First-principles data

Crystal & System & Method & Remark & BE(Cu 2p3/2) relative to the Fermi edge with single-line experimental calibration [eV] & XPS chemical shift of Cu 2p3/2 from the substrate component [eV] \\
\hline
adsorbate-free Cu(100) & surface Cu atom (bonded to 8 Cu, and to Xe of the adsorbate; level with the adsorbate-free surface's top heavy atom) beside reacted XeF2 (split into Xe (on Cu) and 2 × F (on Cu)), adsorbate coverage of 0.99 per nm² & PBEsol ΔSCF on r2SCAN+rVV10 geometries & its lab check passed, but had no case like this; other products may be lower & 932.49 & -0.32 \\